Simulation summary

Task: estimate the vdW-DF2 result for WTiO4 (Pmmm, orthorhombic).
Answer: density of states within about 0.4 eV of the Fermi level 0.544 states/eV per atom

Q: What does r2SCAN give for Zr3NbTi4Si8 (Pmm2, orthorhombic)?
A: The density of states within about 0.4 eV of the Fermi level is 0.518 states/eV per atom.

Task: estimate the PBE result for Nb6WC2P5 (P3m1, trigonal).
Answer: density of states within about 0.4 eV of the Fermi level 0.371 states/eV per atom

Q: What does vdW-DF-C09 give for m-Ni4B3?
A: The density of states within about 0.4 eV of the Fermi level is 0.434 states/eV per atom.

Task: estimate the LDA result for WMo3N2 (P-4m2) (P-4m2 order with 33% unlike pairs).
Answer: density of states within about 0.4 eV of the Fermi level 0.611 states/eV per atom and energy relative to the Pmm2 order 0.425 meV/atom

Q: What does PBE give for MgCuW2O8 (P2, monoclinic)?
A: The density of states within about 0.4 eV of the Fermi level is 0.212 states/eV per atom, the spin polarisation near the Fermi level is -82.56 % and the largest spin moment on one atom is 0.623 μB.

Task: estimate the LDA result for RuCo2NiSi8 (P4/mmm, tetragonal) (at 8 GPa).
Answer: density of states within about 0.4 eV of the Fermi level 0.336 states/eV per atom

Task: estimate the LDA result for WRe3S2Se6 (P3m1) (remark: doubtful).
Answer: density of states within about 0.4 eV of the Fermi level 0.682 states/eV per atom